{"formula": "(2×1) Si(100) with one chlorine atom chemisorbed on each atom of the surface dimers", "case": "etch step Cl2(g) → Cl (held as an anion, near the surface but with no covalent bond to it) + Cl (on the site's own Si and its neighbour Si), with the surface's Si-Si parted (the first reaction of Cl2 near the Si-Ge back bond of (*Ge)(*Si)(*SiCl)SiCl; Ge in place of one of the site's Si neighbours), lateral cell size: 1.18 nm²", "xc": "rev-vdW-DF2//r2SCAN+rVV10", "remark": "r2SCAN+rVV10 missed its lab check on barriers; another bond may react more easily", "activation barrier (from the adsorbed state) [eV]": 0.52, "transition-state energy (relative to the separated reactants) [eV]": 0.34, "reverse barrier [eV]": 0.56, "overall barrier (largest rise from any state to a later one) [eV]": 0.52}
{"formula": "normal-density SiO₂ continuous random network generated by bond switching", "case": "reaction Si-O + H2 → Si-H + H-O of one molecule with one Si-O bond, for the bond with the lowest-lying transition state identified", "xc": "r2SCAN on r2SCAN+rVV10 geometries", "remark": "barely checked against measurements; the glass is a bond-switching model; probably about 0.2 eV too low, to judge by coupled cluster on molecules; the attacked bond doesn't fully break", "activation barrier (from the molecule's lowest state beside the bond) [eV]": 1.98}
{"formula": "otherwise H-covered Ge(001)-2×1", "case": "reaction AlCl3(g) → AlCl2* + Cl* (dissociative adsorption) at the two atoms of one dimer (bare Ge and bare Ge), 2.56 nm² cell", "xc": "RPBE//r2SCAN+rVV10", "remark": "r2SCAN+rVV10 missed its lab check on barriers; no saddle was found", "activation barrier (from the adsorbed state) [eV]": 0.36}
{"formula": "β-Si3N4(0001) with 6.0 NH2 and 6.0 NH per nm²", "case": "etch step (*N)SiF3 + COF2(g) → *N(COF) + SiF4(g) (COF2 breaking the last Si-N back bond; once the site has reacted with 2 HF; the site also has a dative bond), 1.50 nm² cell", "xc": "rev-vdW-DF2//r2SCAN+rVV10", "remark": "r2SCAN+rVV10 missed its lab check on barriers; a higher saddle may lie on the way; a lower path may exist; other bonds change too; the reference surface relaxed to a lower form; the saddle covers only a later part of the step", "activation barrier (from the adsorbed state) [eV]": 2.27, "transition-state energy (relative to the separated reactants) [eV]": 1.92, "overall barrier (largest rise from any state to a later one, desorption included) [eV]": 2.27}
{"formula": "clean a-InGaZnO₄ surface", "case": "etch step *GaF + HF(g) → *GaF-F + H (on 1 O), where F is shared with In (HF splitting its H-F bond; once the site has reacted with 1 HF), at a site with one Ga that starts bonded to O at 1.87, O at 1.89, O at 1.90, O at 1.94 and F at 2.20 Å, 1.16 nm² cell", "xc": "HSE06-D3(BJ)//r2SCAN+rVV10", "remark": "not checked against measurements; a barrierless path may exist; a higher saddle may lie on the way; one patch of a glass that a learned potential made; the reference surface relaxed to a lower form; the saddle covers only a later part of the step", "activation barrier (from the start of the path) [eV]": 0.18, "transition-state energy (relative to the separated reactants) [eV]": -0.91, "overall barrier (largest rise from any state to a later one) [eV]": 0.20}